DFT results

formula, symmetry, system, functional, result
Rb2CaZnF6, P4/mmm, -, PBE, formation enthalpy -2.99 eV atom⁻¹
Cs2AuBiBr6, P4/mmm, under 2 GPa pressure, SevenNet-l3i5 (machine-learned potential), atomic volume 35.2 Å^3/atom